Simulation summary

## Pd4GaAl4 (P-4c2)
DFT (r2SCAN) results
B<sub>0</sub>: 114 GPa

## Chevrel-phase NdMo<sub>6</sub>S<sub>8</sub>
DFT (r2SCAN) results
B<sub>0</sub>: 92 GPa